{"compound": "quartz (silicon(IV) oxide)", "space_group": "P3_221, trigonal", "system": "Mg_{Si}–P_{Si}, charge -1, C1 symmetry, local vibrational mode: the 2nd highest of 2, mainly a stretch of O-P, in a phonon gap", "method": "DFT-r2SCAN", "remark": "its lab check passed, but had no case like this", "harmonic wavenumber ν̃ [1/cm]": 1021, "harmonic wavenumber after ¹⁶O → ¹⁸O isotopic substitution of one oxygen atom 1.56 Å from the defect's phosphorus [1/cm]": 992}
{"compound": "Si(111), with one CH3 on each top Si atom", "system": "band of the antisymmetric deformation of CH3 bonded to Si (18 modes per cell), 1.2 nm² cell", "method": "DFT-PBEsol", "intensity-weighted centroid of the harmonic frequencies [1/cm]": 1375}
{"compound": "gaseous SbF2⁻", "system": "singlet, anion of: antimony difluoride", "method": "ωB97X-D3(BJ)", "harmonic wave number ν̃ of vibration 1 of 3 in order of increasing energy [1/cm]": 184, "harmonic wave number ν̃ of vibration 2 of 3 in order of increasing energy [1/cm]": 502, "harmonic wave number ν̃ of vibration 3 of 3 in order of increasing energy [1/cm]": 524}
{"compound": "hydroxylated α-Al2O3(0001) (15.3 bridging OH/nm²)", "system": "band of the bend of OH bonded to two Al (the 3rd highest in wavenumber of 3 such; one mode per cell) at the reacting site before the step O-H* + SiCl4 → O-SiCl3* + HCl, 1.4 nm² cell", "method": "rev-vdW-DF2", "remark": "such values missed their lab check in r2SCAN+rVV10; less sure, as it couples to atoms that were held", "band position (harmonic approximation) [1/cm]": 749}
{"compound": "gaseous HfO(OH)⁻", "system": "singlet, anion of: hydroxooxohafnium", "method": "ωB97X-D3(BJ)", "harmonic wave number ν̃ of vibration 1 of 6 in order of increasing energy [1/cm]": 161, "harmonic wave number ν̃ of vibration 2 of 6 in order of increasing energy [1/cm]": 369, "harmonic wave number ν̃ of vibration 3 of 6 in order of increasing energy [1/cm]": 493, "harmonic wave number ν̃ of vibration 4 of 6 in order of increasing energy [1/cm]": 579, "harmonic wave number ν̃ of vibration 5 of 6 in order of increasing energy [1/cm]": 890, "harmonic wave number ν̃ of vibration 6 of 6 in order of increasing energy [1/cm]": 3941}
{"compound": "β-Si3N4(0001) with 6.0 NH2/nm² and 6.0 NH/nm²", "system": "band of the antisymmetric C-H stretch of CH3 bonded to N (the highest in wavenumber of 3 such; one mode per cell) at the reacting site after the step N-H* + HfCp(NMe2)3 → N-Hf(C5H5)(NMe2)2* + HNMe2, 1.5 nm² cell", "method": "rev-vdW-DF2", "remark": "such values missed their lab check in r2SCAN+rVV10; the product may have lower forms", "band position (harmonic approximation) [1/cm]": 3016}
{"compound": "clean GaN(0001)-2×2 with Ga adatoms", "system": "band of the symmetric stretch of H bonded to two Ga (mixed with the antisymmetric stretch of H bonded to two Ga; one mode per cell) at the reacting site after the step H2(g) → H* + H* (at an adatom and the nearest rest atom (bare Ga and bare Ga)), 1.0 nm² cell", "method": "rev-vdW-DF2", "remark": "the product may have lower forms", "band position (harmonic approximation) [1/cm]": 941}
{"compound": "clean Ru(0001)", "system": "band of the skeletal bend at N bonded to two C and two Ru (mixed with the antisymmetric Ru-N stretch of N bonded to two C and two Ru; one mode per cell) at the reacting site after the step Hf(NMe2)4 → Hf(NMe2)3* + NMe2*, 1.0 nm² cell", "method": "DFT-PBEsol", "remark": "such values missed their lab check in r2SCAN+rVV10; the product may have lower forms", "band position (harmonic approximation) [1/cm]": 403}